Calculated properties

Compound  Space group  System  Method  Remark  Formation energy [eV]
BaAu2O2  I41/amd  neutral H interstitial, 30-atom cell, from the pure elements  HSE06 hybrid DFT  -  0.65
Pd2Se2Y7  Imm2, orthorhombic  neutral Pd vacancy defect (Vac_Pd), 33-atom host supercell, chemical potentials taken from the elemental phases  HSE06 hybrid DFT  doubtful: it includes the strain energy of another functional's geometry  2.96
AsCuPbS3  Pmn21, orthorhombic  neutral As vacancy defect (Vac_As) (site 2 of 2), 24-atom host supercell, chemical potentials taken from the elemental phases  r2SCAN+rVV10  doubtful: it includes the strain energy of another functional's geometry  2.72
S3Se7Sn3Zr2  P1, triclinic  neutral Sn vacancy defect (Vac_Sn) (site 1 of 3), 30-atom host supercell, chemical potentials taken from the elemental phases  rev-vdW-DF2  doubtful: it includes the strain energy of another functional's geometry  3.53
MgTiTa2O8  C2  neutral Ta vacancy (8-fold site), 48-atom cell, from the pure elements  r2SCAN+D3(BJ)  doubtful: it includes the strain energy of another functional's geometry  17.59
Al2Sc  Cmmm, orthorhombic  neutral H interstitial (H_i), Al-rich limit, 72-atom supercell  r2SCAN meta-GGA  -  0.31
C3Hf4N2Ta  Cm, monoclinic  neutral N-on-C antisite (N_C) (next to 5 Hf and 1 Ta), 30-atom host supercell, chemical potentials taken from the elemental phases  HSE06 hybrid DFT  doubtful: it includes the strain energy of another functional's geometry  -1.13
AgAu2Pd9  P4/mmm, tetragonal  neutral Au vacancy defect (Vac_Au), 24-atom host supercell, chemical potentials taken from the elemental phases  HSE06 hybrid DFT  doubtful: it includes the strain energy of another functional's geometry  1.57
Mg5SrY4  P4/mmm, tetragonal  neutral Mg vacancy defect (Vac_Mg) (site 3 of 3), 40-atom host supercell, chemical potentials taken from the elemental phases  SCAN+rVV10  doubtful: it includes the strain energy of another functional's geometry  1.82
PtAgBi2O6  R3  neutral N interstitial, 30-atom cell, from the pure elements  GGA-PBEsol  -  1.94
V2AlN  R-3m  neutral N interstitial, 28-atom cell, from the pure elements  HSE06 hybrid DFT  doubtful: it includes the strain energy of another functional's geometry  -1.09
In3Ga2AlAs6  Pmm2  neutral As vacancy (site 2 of 4), 24-atom cell, from the pure elements  DFT-LDA  doubtful: it includes the strain energy of another functional's geometry  2.79
AuMg2Rh  Fm-3m, cubic  neutral Rh-on-Au antisite (Rh_Au), 32-atom host supercell, chemical potentials taken from the elemental phases  r2SCAN+SOC  doubtful: it includes the strain energy of another functional's geometry  -0.15
AuIn2NiPd  P3m1, trigonal  neutral Au-on-Ni antisite (Au_Ni) (next to 1 Au, 7 In and 3 Ni), 30-atom host supercell, chemical potentials taken from the elemental phases  GGA-PBEsol  -  -0.15
P4PdSi3  I-42m, tetragonal  neutral P-on-Si antisite (P_Si) (site 1 of 2), 32-atom host supercell, chemical potentials taken from the elemental phases  SevenNet-0 (machine-learned potential)  -  0.56
Cl6K2SbTl  R3, rhombohedral  neutral native Cl interstitial (Cl_i), 30-atom host supercell, chemical potentials taken from the elemental phases  GGA-PBEsol  -  0.02
Pt3TeS2Se3  P3m1  neutral Pt-on-Se antisite (site 2 of 3), 36-atom cell, from the pure elements  HSE06+D3(BJ)  doubtful: it includes the strain energy of another functional's geometry  1.46
Al4Cu2NiRu  Amm2, orthorhombic  neutral Ru vacancy defect (Vac_Ru), 32-atom host supercell, chemical potentials taken from the elemental phases  r2SCAN+rVV10  -  1.69
F6HgLiRb  P312, trigonal  neutral native Li interstitial (Li_i), 27-atom host supercell, chemical potentials taken from the elemental phases  GGA-PBEsol  -  -5.91
LiZrPtGa  F-43m  neutral Ga-on-Zr antisite, 32-atom cell, from the pure elements  BLYP  doubtful: it includes the strain energy of another functional's geometry  1.72
Al4Ca2CuPt3  P-4m2, tetragonal  neutral Pt vacancy defect (Vac_Pt) (4-fold site), 30-atom host supercell, chemical potentials taken from the elemental phases  GGA-PBEsol  doubtful: it relaxed to a cell whose proportions differ from the given one's by over 8%  2.35
Ag2In4LaPd  R-3m, rhombohedral  neutral In vacancy defect (Vac_In) (4-fold site), 32-atom host supercell, chemical potentials taken from the elemental phases  GGA-PBEsol  -  0.90
CdMgS2  P3m1, trigonal  neutral Mg vacancy defect (Vac_Mg) (site 1 of 3), 48-atom host supercell, chemical potentials taken from the elemental phases  PET-OMat-S (machine-learned potential)  -  5.15
FeTa6V  I4/mmm, tetragonal  neutral Ta-on-Fe antisite (Ta_Fe), 32-atom host supercell, chemical potentials taken from the elemental phases  r2SCAN meta-GGA  -  0.23